DFT (r2SCAN) gives PdIn3 in Pnma an atomic volume of 21.6 Å^3/atom.